| Crystal | Symmetry | System | Method | Result |
|---|---|---|---|---|
| MgZnHgO3 | P2/m | +2% uniaxial strain along [001], other dimensions held | DFT-r2SCAN | ΔE vs. the undeformed cell 5.354 meV atom⁻¹; tension-positive uniaxial stress 7.122 GPa |
| rhombohedral Pb2SeBr2 | R-3m, #166 | - | DFT (LDA) | volume per atom 30.6 Å^3/atom |